Relaxed structures from a DFT study of As on Ga's site next to Sn on Ga's site in GaAs (F-43m)

They can include metastable forms, forms that only their symmetry keeps from distorting, and reference structures, such as a clean host or a free molecule. Many lattices were held, and may come from another functional. Learned potentials proposed many of the starting structures, and made any amorphous part.

A supercell with the defect (109 As, 106 Ga and 1 Sn atoms, net moment 1 μB), relaxed in HSE06:
216
Lattice="0 0 -17.0037 17.0042 0 0 0 -17.0043 0" pbc="T T T"
Ga 11.311 -16.981 -16.964
Ga 8.496 -14.164 -16.999
Ga 0.006 -11.335 -16.998
Ga 5.679 -11.325 -16.997
Ga 11.341 -11.339 -17
Ga 2.839 -8.502 -17.002
Ga 8.513 -8.514 -17.001
Ga 0.012 -5.677 -16.992
Ga 5.694 -5.694 -17.002
Ga 11.327 -5.686 -16.999
Ga 14.151 -2.884 -16.995
Ga 5.668 -0.003 -16.997
As 0.636 -0.627 -16.368
As 7.083 -15.584 -15.585
As 12.76 -15.556 -15.602
As 4.266 -12.738 -15.585
As 9.916 -12.748 -15.586
As 15.568 -12.741 -15.597
As 1.42 -9.915 -15.584
As 7.09 -9.913 -15.583
As 12.75 -9.914 -15.586
As 4.254 -7.086 -15.584
As 9.911 -7.091 -15.582
As 15.586 -7.087 -15.584
As 7.085 -4.253 -15.584
As 12.734 -4.277 -15.574
As 1.414 -4.242 -15.589
As 4.244 -1.411 -15.59
As 9.906 -1.42 -15.575
As 1.513 -15.449 -15.491
As 15.46 -1.504 -15.486
Ga 8.495 -17 -14.159
Ga 5.67 -14.168 -14.162
Ga 11.335 -14.163 -14.173
Ga 2.835 -11.334 -14.169
Ga 8.502 -11.332 -14.166
Ga 14.168 -11.329 -14.17
Ga 0.002 -8.502 -14.165
Ga 5.668 -8.502 -14.166
Ga 11.333 -8.503 -14.167
Ga 2.829 -5.665 -14.175
Ga 8.501 -5.668 -14.167
Ga 14.173 -5.678 -14.155
Ga 5.664 -2.827 -14.176
Ga 11.334 -2.834 -14.163
Ga 2.863 -16.977 -14.14
Ga 14.123 -16.974 -14.145
Ga 16.976 -14.122 -14.149
Ga 16.982 -2.864 -14.137
As 9.921 -15.585 -12.752
As 7.089 -12.75 -12.751
As 12.752 -12.749 -12.754
As 4.253 -9.92 -12.75
As 9.918 -9.918 -12.75
As 15.588 -9.919 -12.75
As 1.42 -7.086 -12.75
As 7.083 -7.083 -12.751
As 4.246 -4.246 -12.758
As 1.414 -1.411 -12.76
As 4.289 -15.583 -12.715
As 15.587 -15.585 -12.75
As 1.419 -12.738 -12.738
As 12.75 -7.092 -12.749
As 9.919 -4.254 -12.75
As 15.587 -4.29 -12.713
As 7.083 -1.419 -12.749
As 12.739 -1.417 -12.736
Ga 2.842 -14.168 -11.335
Ga 8.505 -14.169 -11.336
Ga 14.17 -14.166 -11.337
Ga 0.007 -11.326 -11.325
Ga 5.67 -11.336 -11.334
Ga 11.336 -11.335 -11.335
Ga 2.838 -8.502 -11.336
Ga 8.5 -8.501 -11.336
Ga 14.172 -8.505 -11.335
Ga 0.002 -5.694 -11.31
Ga 5.663 -5.664 -11.341
Ga 11.336 -5.671 -11.335
Ga 2.828 -2.827 -11.34
Ga 8.499 -2.838 -11.337
Ga 14.17 -2.842 -11.334
Ga 0.007 -0.003 -11.336
Ga 5.692 0.001 -11.312
Ga 11.325 -0.003 -11.325
As 1.419 -15.584 -9.921
As 7.099 -15.582 -9.905
As 12.751 -15.584 -9.921
As 9.919 -12.751 -9.919
As 4.253 -12.75 -9.915
As 15.587 -12.749 -9.92
As 1.421 -9.912 -9.914
As 7.085 -9.918 -9.919
As 12.751 -9.917 -9.921
As 4.253 -7.083 -9.921
As 9.918 -7.086 -9.919
As 15.587 -7.105 -9.903
As 1.42 -4.253 -9.918
As 7.083 -4.253 -9.921
As 12.751 -4.255 -9.917
As 4.255 -1.419 -9.921
As 9.911 -1.42 -9.916
As 15.587 -1.417 -9.922
Ga 2.845 -17 -8.51
Ga 14.172 -17.001 -8.511
Ga 0.005 -14.164 -8.508
Ga 5.668 -14.169 -8.499
Ga 11.337 -14.168 -8.507
Ga 2.838 -11.332 -8.502
Ga 8.502 -11.335 -8.502
Ga 14.173 -11.329 -8.508
Ga 0.003 -8.514 -8.491
Ga 5.668 -8.501 -8.504
Ga 11.335 -8.503 -8.503
Ga 2.837 -5.668 -8.503
Ga 8.499 -5.671 -8.505
Ga 14.169 -5.676 -8.506
Ga 0.001 -2.835 -8.508
Ga 5.667 -2.838 -8.505
Ga 11.327 -2.842 -8.509
Ga 8.505 -0.002 -8.499
As 4.252 -15.585 -7.083
As 9.914 -15.58 -7.09
As 15.588 -15.585 -7.091
As 7.085 -12.751 -7.085
As 1.418 -12.748 -7.089
As 12.748 -12.739 -7.097
As 4.254 -9.918 -7.086
As 9.918 -9.918 -7.087
As 15.588 -9.925 -7.078
As 1.422 -7.091 -7.093
As 7.085 -7.086 -7.086
As 12.753 -7.088 -7.086
As 4.254 -4.254 -7.085
As 9.917 -4.255 -7.087
As 15.591 -4.261 -7.093
As 1.429 -1.42 -7.098
As 7.088 -1.419 -7.093
As 12.748 -1.417 -7.101
Ga 0.04 -16.981 -5.694
Ga 2.831 -14.163 -5.669
Ga 8.497 -14.168 -5.667
Ga 14.191 -14.131 -5.695
Ga 0.004 -11.339 -5.663
Ga 5.669 -11.335 -5.668
Ga 11.336 -11.329 -5.668
Ga 2.837 -8.503 -5.671
Ga 8.501 -8.503 -5.669
Ga 14.17 -8.505 -5.669
Ga 0.005 -5.686 -5.677
Ga 5.669 -5.671 -5.668
Ga 11.331 -5.678 -5.673
Ga 14.144 -2.86 -5.7
Ga 2.841 -2.834 -5.67
Ga 8.494 -2.842 -5.676
Ga 5.679 -0.003 -5.679
Ga 11.308 -0.023 -5.696
As 7.083 -15.584 -4.253
As 12.681 -15.515 -4.324
As 4.251 -12.749 -4.252
As 9.907 -12.739 -4.257
As 1.418 -9.914 -4.254
As 7.083 -9.917 -4.253
As 12.752 -9.916 -4.252
As 4.255 -7.092 -4.254
As 9.918 -7.088 -4.251
As 15.588 -7.089 -4.253
As 1.43 -4.277 -4.27
As 7.087 -4.255 -4.253
As 12.751 -4.261 -4.253
As 15.637 -1.47 -4.322
As 4.268 -1.417 -4.265
As 9.903 -1.417 -4.256
As 1.402 -15.556 -4.245
As 15.592 -12.75 -4.242
Ga 2.859 -16.974 -2.881
Ga 0.009 -2.884 -2.853
Ga 11.304 -2.86 -2.86
Ga 8.492 -17.001 -2.832
Sn 14.231 -16.916 -2.773
Ga 5.667 -14.166 -2.834
Ga 16.945 -14.194 -2.785
Ga 11.309 -14.131 -2.813
Ga 2.834 -11.329 -2.837
Ga 8.496 -11.329 -2.831
Ga 14.168 -11.332 -2.837
Ga 0.001 -8.504 -2.832
Ga 5.669 -8.505 -2.833
Ga 11.335 -8.505 -2.834
Ga 2.848 -5.678 -2.831
Ga 8.498 -5.676 -2.835
Ga 14.17 -5.679 -2.834
Ga 5.67 -2.842 -2.834
As 1.517 -1.504 -1.544
As 4.254 -15.584 -1.418
As 9.913 -15.585 -1.416
As 12.762 -12.75 -1.412
As 1.407 -12.741 -1.436
As 7.084 -12.749 -1.418
As 4.254 -9.919 -1.416
As 9.926 -9.925 -1.416
As 15.588 -9.92 -1.416
As 1.42 -7.088 -1.418
As 7.101 -7.105 -1.417
As 12.751 -7.089 -1.417
As 4.29 -4.29 -1.418
As 9.911 -4.262 -1.412
As 15.588 -4.265 -1.416
As 12.682 -1.47 -1.367
As 7.082 -1.417 -1.418
As 15.819 -15.666 -1.186
Ga 14.219 -14.194 -0.059
Ga 2.855 -14.122 -0.028
Ga 14.172 -8.504 0.001
Ga 2.866 -2.864 -0.022
Ga 8.496 -2.835 0.001
